crystal, space group, method, computed minimum direct band gap [eV]
Cs2SnI4Cl2, "C2/m, #12", HSE, 1.60